Sn2SSe3 (Cm), isolated sheet, 2-layer
functional: HSE06@PBE
remark: doubtful
EA: 4.97 eV

NaPtInPb (F-43m), (110) facet, 7.3 Å thick film
functional: GGA-PBEsol
D(E) averaged from about 0.2 eV below to about 0.2 eV above EF: 0.495 states/eV per atom

Al5Ga7C3 (P1)
functional: SevenNet-l3i5 (machine-learned potential)
ΔEf: 0.22 eV per atom

YSeH (P-6m2), (11-20) facet, 7.6 Å thick film
functional: GGA-PBEsol
calculated VBM–CBM gap: 1.65 eV

Ru2Al3 (I4/mmm), Hg substituting for Al (next to 6 Al and 8 Ru), 1 in 15
functional: SCAN
remark: doubtful: it includes the strain energy of another functional's geometry
ΔE_sub: 3.42 eV

PbSnSSe (R3m), (11-20) surface, 8.5 Å film
functional: GGA-PBE
surface energy γ: 0.17 J/m2

LiAgTaNbO6 (R3)
functional: GGA-PBEsol
remark: doubtful
hole conductivity effective mass (directional harmonic mean): 1.895 m0

Cd6TeSSe4 (Cm)
functional: MACE-MPA-0 (machine-learned potential)
ΔEf: -0.61 eV per atom

Ni2Cu2Al3 (C2/m), (001) facet, 11.7 Å thick film
functional: GGA-PBE
surface energy γ: 1.73 J/m2

MgHgZn2O4 (P3m1), (11-20) facet, 5.0 Å thick film
functional: GGA-PBE
surface energy γ: 0.70 J/m2

VSnSe4 (P2/m), isolated sheet, 1L nanosheet
functional: PBE+D3(BJ)
remark: doubtful
largest single-site spin moment (m_max): 1.059 Bohr magnetons

ZnSiN2 (R3m), Bi_Zn center, 1 in every 7 substituted
functional: PBE+D3(BJ)
ΔE_sub: 4.00 eV

B27 TiSi, (001) facet, 9.9 Å thick film
functional: r²SCAN
D(E) averaged from about 0.2 eV below to about 0.2 eV above EF: 0.767 states/eV per atom

GeS2 (P42/nmc), O_i⁰ center, 24-site supercell
functional: PBE0@PBE
calculated maximum gap around the Fermi energy: 2.718 eV
calculated energy separation between the highest filled and lowest empty states: 2.718 eV
observed: undoped GeS2 (amorphous, glass): optical gap 3.2 eV (approximate)

Co2AlSi2 (P-3m1)
functional: GGA-PBEsol
remark: doubtful: it includes the strain energy of another functional's geometry
ΔEf: -0.62 eV per atom

Cd2ZnS2Se (P3m1)
functional: GGA-PBE
volume: 25.2 Å³ per atom

Ta3NbN4O4 (Cm), Ta_i⁰ center, 36-site supercell
functional: r²SCAN
total spin magnetic moment of the cell: 1 Bohr magnetons
largest single-site spin moment (m_max): 0.197 Bohr magnetons

GaAlBi2 (P3m1), V_Al⁰ center, 36-site supercell
functional: r²SCAN
D(E) averaged from about 0.4 eV below to about 0.4 eV above EF: 0.232 states/eV per atom

spinel ZnIn2O4
functional: GGA-PBEsol
longitudinal wave speed cL in a polycrystal: 5.840 km s⁻¹
polycrystalline transverse sound velocity: 2.934 km s⁻¹
elastic-constant Debye temperature TD: 417.6 K

SnGe4Si (P3m1), Cu_i⁰ center, 54-site supercell
functional: DFT-LDA
calculated energy separation between the highest filled and lowest empty states: 0.000 eV

CaMgFeH6 (F-43m)
functional: GGA-PBE
calculated maximum gap around the Fermi energy: 1.622 eV
calculated energy separation between the highest filled and lowest empty states: 1.622 eV

W4S5Se3 (P3m1), neutral W interstitial, 36-atom cell, from the pure elements
functional: PET-OMat-S (machine-learned potential)
remark: doubtful: it includes the strain energy of another functional's geometry
formation enthalpy: 3.33 eV

Ga4SeS3 (Cm), sheet, 3 layers
functional: rev-vdW-DF2
calculated direct band gap: 1.587 eV

Cs2PdCl4 (P4/mmm), V_Pd⁰ center, 28-site supercell
functional: GGA-PBE
total spin magnetic moment of the cell: 0.000 Bohr magnetons
largest single-site spin moment (m_max): 0.000 Bohr magnetons